orthorhombic La2 Pt3 Si1 [Pmm2, no. 25]
functional: r2SCAN
avg. Bader charge (La): 1.68 e
avg. Bader charge (Pt): -1.32 e
avg. Bader charge (Si): 0.60 e

triclinic CsCa(N3)3·H2O [P-1, no. 2]
functional: r2SCAN
avg. Bader charge (Cs): 0.90 e
avg. Bader charge (Ca): 1.65 e
avg. Bader charge (O): -1.26 e
avg. Bader charge (N): -0.28 e
avg. Bader charge (H): 0.62 e

rhombohedral La2 Mg16 Ru1 [R3m, no. 160]
functional: r2SCAN
avg. Bader charge (La): 1.11 e
avg. Bader charge (Ru): -3.46 e

monoclinic Ag6 In1 Sr2 Zn1 [C2/m, no. 12]
functional: r2SCAN
avg. Bader charge (Sr): 1.44 e
avg. Bader charge (Ag): -0.48 e
avg. Bader charge (Zn): 0.06 e
avg. Bader charge (In): -0.08 e

NaMg3(HPO4)2(PO4) [C2/c]
functional: r2SCAN
avg. Bader charge (Na): 0.90 e
avg. Bader charge (Mg): 1.78 e
avg. Bader charge (H): 0.67 e
avg. Bader charge (P): 3.89 e
avg. Bader charge (O): -1.60 e

NbV2Se6 [C2/m]
functional: r2SCAN+rVV10
avg. Bader charge (Nb): 1.69 e
avg. Bader charge (V): 1.39 e
avg. Bader charge (Se): -0.74 e

orthorhombic Ba1 Cu1 Mg2 Se4 [Cmcm, no. 63]
functional: r2SCAN
avg. Bader charge (Ba): 1.43 e
avg. Bader charge (Cu): 0.43 e
avg. Bader charge (Mg): 1.69 e
avg. Bader charge (Se): -1.31 e

orthorhombic Ag5 Cu1 Pd2 [Pbam, no. 55]
functional: r2SCAN
avg. Bader charge (Pd): -0.25 e
avg. Bader charge (Cu): 0.20 e
avg. Bader charge (Ag): 0.06 e

GeNTe [C2/m]
functional: r2SCAN+rVV10
avg. Bader charge (Ge): 0.43 e
avg. Bader charge (N): -0.03 e
avg. Bader charge (Te): -0.40 e

trigonal As1 Cs1 Ga1 H1 [P3m1, no. 156]
functional: r2SCAN+rVV10
avg. Bader charge (Cs): 0.75 e
avg. Bader charge (Ga): 0.76 e
avg. Bader charge (As): -0.99 e
avg. Bader charge (H): -0.52 e

monoclinic ordered Bi2TeO8ICl [Cc, no. 9]
functional: r2SCAN
avg. Bader charge (Bi): 2.08 e
avg. Bader charge (Te): 3.42 e
avg. Bader charge (I): 2.67 e
avg. Bader charge (Cl): -0.67 e
avg. Bader charge (O): -1.20 e

tetragonal Ba2 F2 Hg1 Te2 [P-4m2, no. 115]
functional: r2SCAN+rVV10
avg. Bader charge (Ba): 1.57 e
avg. Bader charge (Hg): 0.11 e
avg. Bader charge (Te): -0.76 e
avg. Bader charge (F): -0.86 e

tetragonal Al8 Au4 Ca1 Si1 [I4/mmm, no. 139]
functional: r2SCAN
avg. Bader charge (Ca): 1.43 e
avg. Bader charge (Au): -3.51 e
avg. Bader charge (Al): 1.82 e
avg. Bader charge (Si): -1.97 e

MnIn2SeS3 [P1]
functional: r2SCAN+rVV10
avg. Bader charge (Mn): 1.19 e
avg. Bader charge (In): 1.28 e
avg. Bader charge (Se): -0.82 e
avg. Bader charge (S): -0.97 e

monoclinic Co3 Nb1 O16 P4 [Pm, no. 6]
functional: r2SCAN+U
avg. Bader charge (Co): 1.62 e
avg. Bader charge (Nb): 2.91 e
avg. Bader charge (P): 3.87 e
avg. Bader charge (O): -1.45 e

Ca2AgZn6 [Fm-3m]
functional: r2SCAN
avg. Bader charge (Ca): 1.38 e
avg. Bader charge (Ag): -0.67 e
avg. Bader charge (Zn): -0.35 e

orthorhombic Au1 O6 Pt3 [Cmmm, no. 65]
functional: r2SCAN
avg. Bader charge (Pt): 1.42 e
avg. Bader charge (Au): 0.92 e
avg. Bader charge (O): -0.86 e

tetragonal At4 Rb3 Tl1 [I4/mmm, no. 139]
functional: r2SCAN+rVV10
avg. Bader charge (Rb): 0.80 e
avg. Bader charge (Tl): 0.55 e
avg. Bader charge (At): -0.74 e

tetragonal Ca1 Li2 Pa1 S4 [I-4m2, no. 119]
functional: r2SCAN
avg. Bader charge (Li): 0.91 e
avg. Bader charge (Ca): 1.50 e
avg. Bader charge (Pa): 2.24 e
avg. Bader charge (S): -1.39 e

NiPd6Zn2 [P42/mnm]
functional: r2SCAN
avg. Bader charge (Ni): 0.35 e
avg. Bader charge (Pd): -0.24 e
avg. Bader charge (Zn): 0.54 e

monoclinic Ag1 Be1 Br4 Tl1 [P2_1/m, no. 11]
functional: r2SCAN+rVV10
avg. Bader charge (Tl): 0.73 e
avg. Bader charge (Ag): 0.54 e
avg. Bader charge (Be): 1.69 e
avg. Bader charge (Br): -0.74 e

YNiGaAl3 [Cmcm]
functional: r2SCAN
avg. Bader charge (Y): 1.54 e
avg. Bader charge (Ni): -3.84 e
avg. Bader charge (Ga): -1.03 e
avg. Bader charge (Al): 1.11 e

tetragonal Ca1 Cd1 F8 Na1 Y1 [I-4m2, no. 119]
functional: r2SCAN
avg. Bader charge (Na): 0.91 e
avg. Bader charge (Ca): 1.70 e
avg. Bader charge (Y): 2.41 e
avg. Bader charge (Cd): 1.54 e
avg. Bader charge (F): -0.82 e

orthorhombic Co3 Rb2 Se4 [Fmmm, no. 69]
functional: r2SCAN+rVV10
avg. Bader charge (Rb): 0.79 e
avg. Bader charge (Co): 0.41 e
avg. Bader charge (Se): -0.70 e